DFT results

| Formula | System | Theory | Remark | C 1s core-level binding energy (CLBE, from the surface's pre-adsorption vacuum level, aligned to one measured peak) [eV] |
|---|---|---|---|---|
| α-cristobalite SiO2(101) with OSiMe3 and OH coverages of 2.4 and 2.4 nm⁻² | C atom (in a molecule with no bond to the surface; bonded to 2 O and C) of intact adsorbed EtCOOH, surface concentration Γ = 0.61 nm⁻² | PBEsol ΔSCF on r2SCAN+rVV10 geometries | its lab check passed, but had no case like this; one of several forms of this termination; at best metastable, as a reacted form is lower; less sure, as electrons probably drifted into a level that the hole pulls down | 293.80 |
| hydroxylated monoclinic HfO2(-111), with 2.3 terminal OH, 2.3 bridging OH and 2.3 H2O per nm² | C atom (in C5H7O2; bonded to O and 2 C; one of 2 alike) of reacted acetylacetone (enol) (split into C5H7O2 (on Hf) and H (on O)), coverage 0.76 per nm² | PBEsol ΔSCF on r2SCAN+rVV10 geometries | its lab check passed, but had no case like this; other products may be lower | 291.78 |